r2SCAN meta-GGA predicts that a neutral Ga vacancy in θ-CuGa2 (P4/mmm) (24-atom cell, Ga-rich) (remark: doubtful: it includes the strain energy of another functional's geometry) has a defect formation energy of 1.1 eV.
DFT (PBE) predicts that an ordered Mg₀.₅Cd₀.₂₅Zn₀.₂₅O(112̄0) slab (P3m1) (5.1 Å film) has a surface energy per unit area of 1.0 J m⁻².
PW91 predicts that a neutral interstitial nitrogen atom (Nᵢ) in Cu₃Au₅ (I4/mmm) (32-atom cell, Au-rich) (remark: doubtful: it includes the strain energy of another functional's geometry) has a defect formation energy of 2.9 eV.
DFT (PBE) predicts that a CoCuSi₂(010) slab (Pmc2₁) (5.8 Å film) has an E_vac − EF of 4.0 eV.